Simulation summary

NbOs2Al [Fm-3m, no. 225] was studied in r²SCAN+rVV10, where its N(E) within ~0.2 eV of E_F equals 0.057 states/eV per atom.
Within PET-OMat-S (machine-learned potential), Co2NiIn3 [P-3m1] (remark: without LO-TO splitting) is found to have an ω_max(Γ) of 186 cm⁻¹.
Ta2Mo2S5Se3 [Pm, no. 6] (shear strain of +1.5% between the [100] and [010] directions) was studied in PBE+D3(BJ), where its mean nearest-neighbor separation equals 2.450 Å, its shortest Ta–neighbor distance in the first coordination shell equals 2.426 Å and its maximum first-shell Ta–neighbour separation r_max equals 2.588 Å.
ordered Sn0.25Ge0.75 [R3m, no. 160] (ε_[11-20] = -0.5%, uniaxial) was studied in MACE-MPA-0 (machine-learned potential), where its atomic volume equals 26.1 Å³ per atom.